Computed values

TaNb5P6 (Amm2), -2% biaxial strain in the (100) plane by SCAN → density of states within about 0.4 eV of the Fermi energy 0.246 states/eV per atom
VNiSb (P63/mmc) by r2SCAN → density of states within about 0.4 eV of the Fermi energy 0.757 states/eV per atom, spin polarization ratio near the Fermi energy 6.29 %, largest atomic spin magnetic moment 1.629 Bohr magnetons
orthorhombic ZnIn5 (No. 51) by LDA (VWN) → density of states within about 0.4 eV of the Fermi energy 0.424 states/eV per atom
tetragonal NpSi3 (No. 123) by LDA → density of states within about 0.4 eV of the Fermi energy 1.171 states/eV per atom, Voigt–Reuss–Hill shear modulus 106.7 GPa, polycrystalline Young's modulus (Hill) 250.8 GPa, c11 231.7 GPa, c12 82.32 GPa, c13 66.10 GPa
CeIr3 (R-3m) by r2SCAN → density of states within about 0.4 eV of the Fermi energy 1.387 states/eV per atom
CaGaSn (P63/mmc) by HSE06 (remark: doubtful) → density of states within about 0.4 eV of the Fermi energy 0.115 states/eV per atom
rhombohedral HfCdMg3O6 (No. 160) by r2SCAN-L → density of states within about 0.4 eV of the Fermi energy 0.296 states/eV per atom
orthorhombic Ti4BC (No. 74), P = 4 GPa by r2SCAN → density of states within about 0.4 eV of the Fermi energy 0.626 states/eV per atom